{"compound": "niobium mononitride (NbN)", "space_group": "#225", "system": "in shear on (111) along [11-2], other stresses relaxed", "method": "DFT (r2SCAN)", "remark": "in r2SCAN the structure is unstable, or nearly so, even before it's strained", "d(Nb–N) of the most stretched bond at shear strain γ = 0% [Å]": 2.206, "d(Nb–N) of the most stretched bond at shear strain γ = 1.4% [Å]": 2.209, "d(Nb–N) of the most stretched bond at shear strain γ = 3.5% [Å]": 2.216, "d(Nb–N) of the most stretched bond at shear strain γ = 7% [Å]": 2.229, "d(Nb–N) of the most stretched bond at shear strain γ = 8.8% [Å]": 2.237, "d(Nb–N) of the most stretched bond at shear strain γ = 9.4% [Å]": 2.240}